Calculated properties

| Crystal | Space group | System | Functional | Remark | Result |
|---|---|---|---|---|---|
| InGaTiO<sub>5</sub> | Pnma | - | hybrid DFT (HSE06) | - | calculated E<sub>g</sub>^dir 4.11 eV |
| Hf<sub>2</sub>CN | R-3m | - | hybrid DFT (HSE06) | - | calculated energy gap 0.0 eV |
| TiWCo<sub>6</sub> | Fm-3m | - | DFT (r2SCAN) | - | volume 11 A^3/atom |
| NiZnSi | Pnma | - | DFT (r2SCAN) | - | K<sub>0</sub> 136 GPa |
| Li<sub>2</sub>Mg<sub>2</sub>Mo<sub>3</sub>O<sub>8</sub> | Cm | - | DFT-PBEsol | - | rigidity modulus 98 GPa; Young's modulus 245 GPa |
| Mg<sub>2</sub>CdTe<sub>3</sub> | Pnnm | - | r2SCAN+rVV10 | - | K<sub>0</sub> 35 GPa |
| WSiP<sub>3</sub> | P-3m1 | - | DFT (r2SCAN) | - | calculated E<sub>g</sub>^dir 0.78 eV |
| Ti<sub>2</sub>MnRu<sub>3</sub>Si<sub>2</sub> | P-4m2 | - | DFT (r2SCAN) | - | largest site-resolved magnetic moment 1.16 Bohr magnetons; μ<sub>0M</sub> 0.10 T; absolute spin polarisation at the Fermi level 89 %; magnetic energy difference ΔE = E<sub>other</sub> − E<sub>FM</sub> (lowest-energy other order) 15 meV per magnetic atom |
| Y2ZnF8 | I-4 | - | DFT (r2SCAN) | - | enthalpy of formation -3.9 eV/atom |
| Ba2Sr2CdSc2HfO8Te2 | I-4m2 | - | DFT (r2SCAN) | - | net spin moment 0.0 μB per atom |
| CsRbSi<sub>2</sub> | C2/c | - | r2SCAN+rVV10 | - | net spin moment 0.0 μB per atom |
| Ba<sub>6</sub>Cu<sub>4</sub>Sc<sub>3</sub>InO<sub>10</sub>S<sub>4</sub> (110) | Amm2 | - | DFT (r2SCAN) | - | surface energy 0.8 J/m² |
| GdHg<sub>8</sub>P<sub>15</sub> | P3m1 | - | r2SCAN+rVV10 | the magnetic order is undecided | net spin moment 0.3 μB per atom |
| Zr<sub>4</sub>Mn<sub>3</sub>Fe<sub>3</sub>Si<sub>2</sub> (11-23) | P-6m2 | - | DFT (r2SCAN) | - | surface energy 2.2 J/m² |
| KTe<sub>2</sub> | I4/mcm | - | DFT (r2SCAN) | - | volumetric mass density 4.38 g/cm3; cohesive energy E<sub>c</sub> 2.44 eV/atom; DOS at E<sub>F</sub> 0.349 per eV per atom |
| Li<sub>2</sub>CaLa<sub>2</sub>Ta<sub>2</sub>SiO<sub>12</sub> | I4<sub>1</sub>/acd | - | DFT (r2SCAN) | - | volumetric mass density 6.04 g/cm3; signed distance to the hull of all other phases (positive above) 43 meV per atom; cohesive energy E<sub>c</sub> 6.63 eV/atom |
| Hf5Sb3 | P63/mcm | (21-30) surface | DFT (r2SCAN) | - | surface energy 1.2 J/m² |
| Mn<sub>4</sub>ZnC<sub>2</sub> (001) | Pnma | - | DFT (r2SCAN) | - | surface energy 1.5 J/m² |
| PbSn<sub>2</sub>O<sub>6</sub> | P4<sub>2</sub>/mnm | - | G0W0 from r2SCAN | - | offset of the lowest direct bandgap above the fundamental bandgap in one-shot GW before excitonic corrections 0.00 eV |
| Ag<sub>3</sub>GeTe<sub>4</sub> | I-42m | - | r2SCAN+rVV10 | - | net spin moment 0.0 μB per atom |
| BaTiO2(O2) | Pna21 | - | DFT (r2SCAN) | - | enthalpy of formation -2.7 eV/atom |
| La<sub>2</sub>SnSb<sub>2</sub>Se<sub>3</sub> (001) | P4/nmm | - | DFT-PBEsol | - | surface energy 0.1 J/m² |
| Ba<sub>5</sub>PS<sub>3</sub> | P2/m | - | r2SCAN+rVV10 | - | rigidity modulus 11 GPa; Young's modulus 28 GPa |
| LaCo3 | Pnma | - | DFT (r2SCAN) | - | enthalpy of formation 0.1 eV/atom |
| Li<sub>4</sub>CdZnIn<sub>4</sub>Se<sub>4</sub>S<sub>6</sub> | Pmc2<sub>1</sub> | - | hybrid DFT (HSE06) | - | calculated energy gap 2.1 eV |
| Mg3Rh2Pd2Bi | P4/nmm | - | DFT (r2SCAN) | - | rigidity modulus 22 GPa; Young's modulus 58 GPa |
| half-Heusler LiMgSb (110) | - | - | r2SCAN+rVV10 | - | ionization energy 5.3 eV |
| Sr<sub>4</sub>SbTe<sub>2</sub>Br | I4/mmm | - | hybrid DFT (HSE06) | - | calculated E<sub>g</sub>^dir 1.73 eV; calculated band gap with SOC 1.56 eV |
| KCaGd2ScHfO8 | P-421m | - | DFT (r2SCAN) | - | enthalpy of formation -3.4 eV/atom |
| Ca2SeS | R-3m | - | r2SCAN+rVV10 | - | volumetric mass density 3.27 g/cm3; signed distance to the hull of all other phases (positive above) 7 meV per atom; cohesive energy E<sub>c</sub> 4.95 eV/atom |
| Bi2W2O9 | Pbcn | - | DFT (r2SCAN) | - | depth of the hole polaron level 1.06 eV; self-trapping energy for holes 0.37 eV |
| BeGa<sub>2</sub>Se<sub>4</sub> | I-4 | - | r2SCAN+rVV10, without spin-orbit coupling, over all directions | - | effective mass of electrons 0.29 m₀ |